compound; system; method; Wiberg bond index (WBI) for the In-P bond to the departing group; IAO-derived charge of the indium center [e]; intrinsic atomic orbital (IAO) charge of the departing phosphorus [e]; Wiberg bond order of the In–F bond being formed
second transition state (TS2) in the mechanism by which HF cleaves the In–P bond of In(OH)2(H2O)-PH2 (a cluster representing InP) in water; "4 further explicit waters, etchant at 1 mol/L, a path on which the metal first binds the new group; at this point: In-F forms"; ωB97M-V/SMD//B3LYP-D4; 0.56; 1.46; 0.24; 0.03